With LAK with a full core hole on r²SCAN geometries, we obtain for an O atom (neighbours Zn at 1.87 Å (which has 4 O), Zn at 1.87 Å (3 O), In at 2.05 Å (5 O); 2.54 Å from the defect) at an O vacancy (charge +2; the missing O was bonded to 1 In, 1 Ga and 1 Zn; nearest metals In at 2.1 Å, Zn at 2.2 Å, Ga at 2.4 Å, Zn at 2.9 Å and Zn at 3.0 Å) in non-crystalline InGaZnO4 (broadened by 1 eV, energy scale aligned to the experimental peak of ZnO) (remark: such values missed their lab check; a learned potential made the glass) an O K-edge XANES onset energy at σ = 0.25 Mb of 531.41 eV, an intensity-weighted mean energy of the O K-edge absorption (528–548 eV) of 538.66 eV, a location of the 1st of 2 maxima in the O K-edge absorption cross-section of 535.3 eV and an O K-edge NEXAFS peak energy (2nd peak out of 2) of 539.7 eV.